Simulation summary

compound	system	functional	remark	result
4H-silicon carbide	F(C)–Ge(Si) center, 4H polytype, charge +3, Cs symmetry, atom: the defect's F, with 3 Si as neighbours	r2SCAN	-	Einstein frequency along the stiffest axis (all other atoms fixed) 279 cm⁻¹; Einstein wavenumber along the intermediate principal axis (all other atoms fixed) 241 cm⁻¹; Einstein wavenumber along the softest principal axis (all other atoms fixed) 203 cm⁻¹
cleavage of bromine from surface-bound SiBrI3, with SiI3 and Br both staying adsorbed, on TaSi2(10-12) terminated by silicon	-	harmonic transition-state theory on r2SCAN+rVV10//rev-vdW-DF2	the same calculation in rev-vdW-DF2 missed its lab check on barriers; further bonds break past the saddle	log10 k_fwd (s⁻¹) at 200 °C 10.6; log10 k_fwd (s⁻¹) at 300 °C 11.0; log10 k_fwd (s⁻¹) at 400 °C 11.2; log10 kb (s⁻¹ per site, unit coverages) at 300 °C -2.8; reactive sticking coefficient at 300 °C (log10) -0.7